First-principles data

1. Ti-Cu compound TiCu₂ in P6/mmm, No. 191, (101̄0) slab, 14.5 Å thick: HSE06 density of electronic states g(E) within roughly 0.2 eV on either side of the Fermi level 0.595 states/eV per atom